First-principles data

Formula & Symmetry & Theory & Volume per atom [Å^3/atom] \\
\hline
AlSCl & P$\bar{3}$m1, no. 164 & optB86b-vdW & 23.4 \\
Cs3Sr2F7 & I4/mmm & r2SCAN+rVV10 & 22.4 \\
LiScTe$_2$ & P3m1, no. 156 & r2SCAN & 28.6 \\
WFeSi & F$\bar{4}$3m, no. 216 & r2SCAN & 13.9 \\